{"compound": "an O vacancy near the interface of amorphous La2O3 on amorphous SiO2", "system": "0.3 Å into the amorphous SiO2 from interface 1", "method": "HISS", "remark": "one site in one model; a metastable level in HSE06; the same calculation in HSE06 missed its lab check", "ε(+2/+1) − E_VBM, a-La2O3 [eV]": 3.18, "ε(+1/0) − E_VBM, a-La2O3 [eV]": 2.69}
{"compound": "O vacancy near the amorphous La2O3/amorphous HfO2 interface", "system": "at a depth of 4.3 Å in amorphous HfO2 from interface 1, 3-fold coordinated by Hf", "method": "HSE", "remark": "one site in one model; a nearby site is lower; a lower state of another sort isn't counted; includes a wider rearrangement of the stack; a lower structure may be missing; this method missed its lab check", "ε(+2/+1) − E_VBM, a-La2O3 [eV]": 2.51, "CTL (+2/+1) depth below the a-La2O3 CBM [eV]": 2.21, "ε(+2/+1) − E_VBM, a-HfO2 [eV]": 3.19, "CTL (+2/+1) depth below the a-HfO2 CBM [eV]": 2.37}